Calculated properties

* OH-terminated amorphous SiO2 (4.1 OH nm⁻²), MoCl5 adsorbed on a full inhibitor layer of octylphosphonic acid (bound by OctPO3H2 + OH* → PC8H18O3* + H2O; 4.1 per nm²), less one molecule per cell,, 1.45 nm² periodic slab model: r²SCAN+rVV10 (remark: one patch of a glass that a learned potential made; the reference layer relaxed to a lower form; the slab has a lower form) nearest-neighbour distance from the molecule's Cl to inhibitor H 2.70 Å, z(Mo, precursor) − z(top heavy atom, undisturbed layer) -0.7 Å, Q_Bader(adsorbate) -0.01 e
* OH-terminated amorphous HfO2 (6.7 OH nm⁻²), reaction HfCl4 → HfCl3* + Cl* at a full inhibitor layer of butyltrihydroxysilane (bound by Si(nBu)(OH)3 + OH* → SiC4H11O3* + H2O; 4.2 per nm²), less one molecule per cell,, 1.19 nm² periodic slab model: HSE06-D3(BJ)//r²SCAN+rVV10 (remark: not checked against measurements; one patch of a glass that a learned potential made; other bonds change too; the inhibitors move aside, over an unknown barrier; the reference layer relaxed to a lower form) final-state energy with products adsorbed, relative to reactants at infinite separation -1.67 eV
* amorphous Si3N4 with 4.3 F and 4.3 NH per nm², reaction N-H* + Ru(PhEt)(Et-chd) → N-Ru(PhEt)(Et-chd·H)* (Ru(PhEt)(Et-chd) = (1-ethyl-1,4-cyclohexadiene)(ethylbenzene)ruthenium), 1.16 nm² cell: optB88-vdW//r²SCAN+rVV10 (remark: r2SCAN+rVV10 missed its lab check on barriers; a lower path may exist; crowded by its periodic images; its edge-sharing tetrahedra may be unusually reactive; one patch of a glass that a learned potential made; the saddle may be that of another motion; the slab has a lower form) barrier height measured from the adsorbed state 1.57 eV
* bare TiN(100), reaction Y(MeCp)3 → C18H20Y* + H* (by C-H scission, with the H going to the surface's N; Y(MeCp)3 = tris(methylcyclopentadienyl)yttrium), 1.16 nm² cell: rev-vdW-DF2//r²SCAN+rVV10 (remark: r2SCAN+rVV10 missed its lab check on barriers) barrier height measured from the adsorbed state 1.13 eV, E_TS relative to the separated reactants 0.21 eV
* Mo(110)-(2×1)-O (0.5 ML, threefold hollow sites), reaction Ru(tmm)(CO)3 → RuC6H6O2* + CO* (Ru(tmm)(CO)3 = tricarbonyl(trimethylenemethane)ruthenium) at a full inhibitor layer of butanethiol (bound by BuSH → C4H9S* + ½ H2; 5.0 per nm²), less one molecule per cell,, 1.82 nm² periodic slab model: r²SCAN+rVV10 (remark: not checked against measurements; the reference layer relaxed to a lower form) final-state energy with products adsorbed, relative to reactants at infinite separation 0.48 eV
* bare (110) face of tungsten, bis(ethylcyclopentadienyl)ruthenium adsorbed on a full inhibitor layer of aniline (bound by aniline → C6H6N* + ½ H2; 2.7 per nm²), 1.48 nm² periodic slab model: r²SCAN+rVV10 (remark: not checked against measurements) energy of molecular adsorption, with negative values meaning bound -1.03 eV
* amorphous Si2N2O with surface coverages of 1.7 nm⁻² for NH2, 3.4 nm⁻² for OH and 3.4 nm⁻² for NH, MoCl5 adsorbed, 1.18 nm² periodic slab model: transition-state theory on optB88-vdW//r²SCAN+rVV10 (remark: not checked against measurements; includes a surface proton's move; one patch of a glass that a learned potential made; the slab has a lower form) molecular desorption activation energy from the local Arrhenius slope at 250 °C 1.36 eV, 150 °C rate constant for desorption as the intact molecule, as log10(k/s⁻¹) 2.5, 250 °C rate constant for desorption as the intact molecule, as log10(k/s⁻¹) 5.6, 350 °C rate constant for desorption as the intact molecule, as log10(k/s⁻¹) 7.7, 450 °C rate constant for desorption as the intact molecule, as log10(k/s⁻¹) 9.2
* amorphous MoO3 surface bearing 4.1 OH groups per square nanometer, a model of the native oxide on Mo metal, reaction O-H* + MoO2Cl2 → O-MoO2Cl* + HCl at a full inhibitor layer of acetic acid (bound by AcOH + OH* → C2H3O2* + H2O; 4.1 per nm²), less one molecule per cell,, 1.46 nm² periodic slab model: HSE06-D3(BJ)//r²SCAN+rVV10 (remark: not checked against measurements; a structure isn't fully relaxed; one patch of a glass that a learned potential made; the reference layer relaxed to a lower form) reaction energy from the separated reactants to the separated products -0.27 eV
* bare (111) face of copper, reaction Co(iPr-amd)2 → C16H33CoN4* + H* (by C-H scission; Co(iPr-amd)2 = bis(N,N'-diisopropylacetamidinato)cobalt), 1.48 nm² periodic slab model: r²SCAN+rVV10 (remark: not checked against measurements) final-state energy with products adsorbed, relative to reactants at infinite separation -1.57 eV
* bare Ru(0001), reaction Rh(acac)3 → Rh(acac)2* + acac* (Rh(acac)3 = tris(acetylacetonato)rhodium), 1.57 nm² cell: r²SCAN+rVV10 (remark: this method missed its lab check on barriers; crowded by its periodic images; from a constrained structure, not a true saddle; the adsorbed molecule has a nearly broken bond) barrier height measured from the adsorbed state 1.05 eV
* bare Pt(111), reaction C6H17N2Si* + H2O → SiMe2(NMe2)2 + OH* at a full inhibitor layer of bis(dimethylamino)dimethylsilane (bound by SiMe2(NMe2)2 → SiC6H17N2* + ½ H2; 1.2 per nm²), 1.67 nm² cell, gas at 10 Pa: transition-state theory on rev-vdW-DF2//r²SCAN+rVV10 (remark: r2SCAN+rVV10 missed its lab check on layers' densities and losses) Arrhenius activation energy of the surface reaction starting from the adsorbed state at 250 °C 1.60 eV, log10 of the first-order rate constant for reaction of the adsorbed species, in s⁻¹, at 250 °C -4.4, log10 k_r (reverse reaction, k_r in s⁻¹) at 250 °C 5.1, Arrhenius activation energy of the gaseous product's desorption step, 250 °C 1.14 eV, lg(k_des/s⁻¹) for gaseous product desorption, T = 250 °C 10.3, log10 of the reaction probability at 250 °C -15.0
* Si0.5Ge0.5(100) with OH on the Si end and H on the Ge end of each dimer, placed on alternate sides of the row, tricarbonyl(trimethylenemethane)ruthenium adsorbed, 1.22 nm² periodic slab model: transition-state theory on ωB97M-V//r²SCAN+rVV10 (remark: not checked against measurements; one random arrangement of the alloy) molecular desorption activation energy from the local Arrhenius slope at 250 °C 0.50 eV, 150 °C rate constant for desorption as the intact molecule, as log10(k/s⁻¹) 11.6, 250 °C rate constant for desorption as the intact molecule, as log10(k/s⁻¹) 12.7